{"compound": "VIr₅", "space_group": "P4/mmm", "system": "with the lattice vectors of VPt₅", "method": "r²SCAN", "min. optical phonon freq. at Γ (imag. as negative) [cm⁻¹]": 61.07}
{"compound": "WP₂", "space_group": "Cmc2₁", "method": "MACE-MPA-0 (machine-learned potential)", "min. optical phonon freq. at Γ (imag. as negative) [cm⁻¹]": 98.41}